Simulation summary

We ran DFT (r2SCAN) on Fe2PdPt4Cu (P4mm) and found that its ρλ product along the least favorable axis is 19.8 ×10⁻¹⁶ Ω m² and its current spin polarisation P is 20 %. We ran DFT (r2SCAN) on NiPd6Zn5 (Cmmm, no. 65) and found that its ρλ product along the least favorable axis is 31.0 ×10⁻¹⁶ Ω m². We ran DFT (r2SCAN) on Hf3RhPd2Al3 (P-62m, no. 189) and found that its ρλ product along the least favorable axis is 41.9 ×10⁻¹⁶ Ω m². When La3Co2B2N3 (I4/mmm) is calculated with DFT (r2SCAN), the ρλ product along the least favorable axis is 60.5 ×10⁻¹⁶ Ω m².